Computed values

Compound & Space group & Case & Theory & Remark & Result & expt. \\
\hline
Sc2Rh5P2 & P4/mmm & neutral Sc-on-P antisite, 36-atom cell, from the pure elements & LDA & doubtful: it includes the strain energy of another functional's geometry & defect formation enthalpy ΔH_f 2.35 eV & - \\
MgScCo4B4 & P4/mmm & Ag substituting for Mg, 1 in 4 & r2SCAN & - & substitution energy E_sub 1.45 eV & - \\
FeCo2B & - & (010) slab, approximately 10 Å thick, with Pd on the outermost Co sites & HSE06 & doubtful & work function Φ 4.22 eV & - \\
(111) cubic Mg2RuH6 surface & Fm-3m & 7.6 Å thick film & HSE06 & - & surface energy 0.49 J/m² & - \\
(100) monoclinic Hf5C4N surface & C2/m & 18.7 Å thick film & r2SCAN+D3(BJ) & - & electronic density of states near the Fermi level (within about 0.2 eV) 0.263 states/eV per atom & - \\
BaCa2MgSn2O8 & P-3 & - & optPBE-vdW & - & enthalpy of formation -2.49 eV per atom & - \\
(110) tetragonal Ti5Mo3 surface & P4/mmm & 4.5 Å thick film & LDA & - & electronic density of states near the Fermi level (within about 0.2 eV) 1.198 states/eV per atom & - \\
PbCdSe2 & P63mc & (10-10) surface, 3.7 Å film & rSCAN & - & electron affinity χ 3.83 eV & - \\
orthorhombic ordered Ge0.5625Si0.4375 & Pmm2 & Vac_Si^0 (site 4 of 7), 32 atoms per supercell & GFN1-xTB (tight binding) & - & calculated energy separation between the highest filled and lowest empty states 0.000 eV & - \\
La5PSb4 & I4/mmm & neutral Sb vacancy (site 2 of 2), 30-atom cell & LDA & - & electronic density of states near the Fermi level (within about 0.4 eV) 0.317 states/eV per atom & - \\
Z phase (TaCrN) & - & (110) surface plane, 8.5 Å thick film & PBEsol & - & surface energy 2.41 J/m² & - \\
tetragonal Nb3Ir4Zn & P4/mmm & - & SCAN+rVV10 & - & electronic density of states near the Fermi level (within about 0.4 eV) 0.750 states/eV per atom & - \\
Ca6Sc2N2BiSb3 & C2 & - & PET-OMat-S (machine-learned potential) & - & enthalpy of formation -1.15 eV per atom & - \\
PbS & P21/m & (010) surface, 6.0 Å film & HSE06 & - & electron affinity χ 3.94 eV & PbS (Fm-3m): electron affinity = 4.6 eV (300 K) \\
(100) orthorhombic CoPd5 surface & Cmmm & 5.7 Å thick film & r2SCAN & - & surface energy 1.78 J/m² & - \\
rhombohedral Sc2IrPt3 & R-3m & - & r2SCAN & - & mass density 13.99 g cm⁻³; average nearest-neighbor distance 2.774 Å; lattice constant a 5.241 Å; lattice parameter c 12.99 Å; average nearest-neighbor distance around Pt (CN = 6) 2.627 Å & - \\